- C10H10Cl2N2S2Zn (C2/c): r2SCAN+rVV10 shortest N–H distance 1.03 Å, shortest H–C distance 1.08 Å, shortest N–C distance 1.35 Å, shortest C–S distance 1.72 Å, shortest H–Cl distance 2.14 Å, shortest Zn–Cl distance 2.28 Å
- Li2Pt (P6/mmm): r²SCAN shortest Li–Li distance 2.40 Å, shortest Pt–Pt distance 2.66 Å
- cubic TiV2O4 (Fd-3m): r2SCAN + SOC orbital moment μL of V for spins parallel to the a axis -0.025 Bohr magnetons, V orbital moment for magnetization along the b axis -0.026 Bohr magnetons
- tetragonal Mg3TiPd12 (P4/mmm): r²SCAN R(450 nm) 57 %, R(550 nm) 61 %, R(633 nm) 64 %, R(650 nm) 64 %